compound; case; functional; remark; result
OH-terminated amorphous InGaZnO₄ (6.9 OH nm⁻²); "surface Zn atom (bonded to 5 O; 2.5 Å below the adsorbate-free surface's top heavy atom) beside reacted AlMe3 (split into C2H6Al (on O) and CH3 (on Ga)), coverage 0.86 per nm²"; PBEsol ΔSCF on r2SCAN+rVV10 geometries; "its lab check passed, but had no case like this; one small patch, and a learned potential made the glass; the surface is metastable, as it has a lower form; other products may be lower"; core-level Zn 2p3/2 binding-energy shift (relative to the substrate's own line) 0.04 eV
hydroxylated (0001) slab of wurtzite ZnO (bridging OH: 5.6 nm⁻²); "surface Zn atom (bonded to 4 O; 1.3 Å below the adsorbate-free surface's top heavy atom; one of 3 alike) beside reacted GaMe3 (split into C2H6Ga (on O) and CH3 (on Zn)), coverage 0.92 per nm²"; r2SCAN ΔSCF on r2SCAN+rVV10 geometries; "its lab check passed, but had no case like this; the slab has an unscreened polarization field; the slab's own field lowers the top's lines by roughly 0.2 eV against the substrate's; other products may be lower"; "core-level Zn 2p3/2 binding-energy shift (relative to the substrate's own line) 0.63 eV; initial-state part of the Zn 2p3/2 shift (relative to the substrate's own line) 0.45 eV"
bare zinc-blende ZnS(110); "surface Zn atom (bonded to 3 S; 0.5 Å below the surface's top heavy atom; one of 6 alike)"; HSE06 ΔSCF on r2SCAN+rVV10 geometries; its lab check passed, but had no case like this; core-level Zn 2p3/2 binding-energy shift (relative to the substrate's own line) 0.35 eV
hydrogen-passivated Si(100)-2×1 surface with a single H on every dimer atom; "Zn atom (in CH3Zn; bonded to C, and to Si of the surface) of reacted ZnMe2 (split into CH3Zn (on Si) and CH3 (on Si)), coverage 0.85 per nm²"; r2SCAN ΔSCF on r2SCAN+rVV10 geometries; "not checked against measurements; other products may be lower"; "core-level Zn 2p3/2 binding-energy shift (relative to Zn bonded to 2 C in gaseous ZnMe2) -1.37 eV; initial-state part of the Zn 2p3/2 shift (relative to Zn bonded to 2 C in gaseous ZnMe2) 0.75 eV; final-state (screening) part of the Zn 2p3/2 shift (relative to Zn bonded to 2 C in gaseous ZnMe2) -2.12 eV"
clean (111) surface of aluminum; "Zn atom (in C2H5Zn; bonded to C, and to 3 Al of the surface) of reacted ZnEt2 (split into C2H5Zn (on Al) and C2H5 (on Al)), coverage 0.91 per nm²"; RPBE ΔSCF on r2SCAN+rVV10 geometries; "not checked against measurements; other products may be lower"; core-level Zn 2p3/2 binding-energy shift (relative to Zn bonded to 2 C in gaseous ZnEt2, after adding the adsorbate-free surface's work function) -2.91 eV
gaseous diisopropylzinc (Zn(iPr)2); Zn atom (bonded to 2 C), isolated molecule; HSE06 ΔSCF on r2SCAN+rVV10 geometries; its lab check passed, but lacked some of these elements; core-level Zn 2p3/2 binding-energy shift (relative to Zn bonded to 2 C in gaseous ZnMe2) -0.45 eV
OH-terminated m-HfO₂(-111) (terminal OH: 2.3 nm⁻², bridging OH: 2.3 nm⁻²); "Zn atom (in C2H5Zn; bonded to C, and to 2 O of the surface) of the adsorbed product of the step O-H* + ZnEt2 → O-ZnEt* + C2H6, coverage 0.76 per nm²"; r2SCAN ΔSCF on r2SCAN+rVV10 geometries; "not checked against measurements; the product may have lower forms"; "core-level Zn 2p3/2 binding-energy shift (relative to Zn bonded to 2 C in gaseous ZnEt2) -1.58 eV; initial-state part of the Zn 2p3/2 shift (relative to Zn bonded to 2 C in gaseous ZnEt2) -0.58 eV; final-state (screening) part of the Zn 2p3/2 shift (relative to Zn bonded to 2 C in gaseous ZnEt2) -1.00 eV"
(111)-oriented CoSi₂ with a bare surface ending in the atomic planes Si, Co, Si; "Zn atom (in C2H5Zn; bonded to C, and to 3 Si and 2 Co of the surface) of reacted ZnEt2 (split into C2H5Zn (on Co and Si) and C2H5 (on Si)), coverage 0.91 per nm²"; RPBE ΔSCF on r2SCAN+rVV10 geometries; "not checked against measurements; other products may be lower"; core-level Zn 2p3/2 binding-energy shift (relative to Zn bonded to 2 C in gaseous ZnEt2, after adding the adsorbate-free surface's work function) -2.35 eV
Ru(0001), with a quarter layer of O in hcp hollows (2×2); "Zn atom (in C2H5Zn; bonded to C, and to 3 Ru of the surface) of the adsorbed product of the step ZnEt2 → ZnEt* + Et*, coverage 0.99 per nm²"; PBEsol ΔSCF on r2SCAN+rVV10 geometries; "not checked against measurements; the product may have lower forms"; core-level Zn 2p3/2 binding-energy shift (relative to Zn bonded to 2 C in gaseous ZnEt2, after adding the adsorbate-free surface's work function) -2.00 eV
clean (110) surface of tungsten; "Zn atom (in C2H5Zn; bonded to C, and to 3 W of the surface) of reacted ZnEt2 (split into C2H5Zn (on W) and C2H5 (on W)), coverage 0.88 per nm²"; PBEsol ΔSCF on r2SCAN+rVV10 geometries; "not checked against measurements; other products may be lower"; core-level Zn 2p3/2 binding-energy shift (relative to Zn bonded to 2 C in gaseous ZnEt2, after adding the adsorbate-free surface's work function) -2.46 eV
RuAl(110) (clean surface); Zn atom (bonded to 2 C, and to 2 Ru of the surface) of intact adsorbed ZnMe2, coverage 1.00 per nm²; PBEsol ΔSCF on r2SCAN+rVV10 geometries; "not checked against measurements; at best metastable, as a reacted form is lower"; core-level Zn 2p3/2 binding-energy shift (relative to Zn bonded to 2 C in gaseous ZnMe2, after adding the adsorbate-free surface's work function) -2.56 eV
Ir(111)-(2×2)-O (θ = 1/4, fcc sites); "Zn atom (in CH3Zn; bonded to C, and to 3 Ir of the surface) of reacted ZnMe2 (split into CH3Zn (on Ir) and CH3 (on Ir)), coverage 0.98 per nm²"; RPBE ΔSCF on r2SCAN+rVV10 geometries; "not checked against measurements; other products may be lower"; core-level Zn 2p3/2 binding-energy shift (relative to Zn bonded to 2 C in gaseous ZnMe2, after adding the adsorbate-free surface's work function) -2.16 eV
clean (111) surface of rhodium; "Zn atom (in C2H5Zn; bonded to C, and to 3 Rh of the surface) of the adsorbed product of the step ZnEt2 → ZnEt* + Et*, coverage 1.01 per nm²"; PBEsol ΔSCF on r2SCAN+rVV10 geometries; "not checked against measurements; the product may have lower forms"; core-level Zn 2p3/2 binding-energy shift (relative to Zn bonded to 2 C in gaseous ZnEt2, after adding the adsorbate-free surface's work function) -2.32 eV
OH-terminated amorphous Al₂O₃ (7.2 OH nm⁻²); "Zn atom (in C2H5Zn; bonded to C, and to 3 O of the surface) of reacted ZnEt2 (split into C2H5Zn (on O) and C2H5 (on Al)), coverage 0.45 per nm²"; PBEsol ΔSCF on r2SCAN+rVV10 geometries; "not checked against measurements; one small patch, and a learned potential made the glass; the surface is metastable, as it has a lower form; other products may be lower"; core-level Zn 2p3/2 binding-energy shift (relative to Zn bonded to 2 C in gaseous ZnEt2) -1.72 eV